First-principles data

At the B2GP-PLYP-D3(BJ)//ωB97X-D3(BJ) level, the gas-phase dissociative electron attachment e⁻ + Nb(OEt)2 → Nb(OEt)⁻ + OEt (remark: not checked against measurements; spin-contaminated; a structure keeps a stray imaginary mode) shows a thermochemical threshold energy at 0 K of 4.73 eV.

At the HSE06 level, Cr on W's site beside a vacancy of Se in free-standing monolayer 2H-WSe2 (remark: not checked against measurements) shows a binding energy (positive if they attract) (between neutral defects) of 0.36 eV.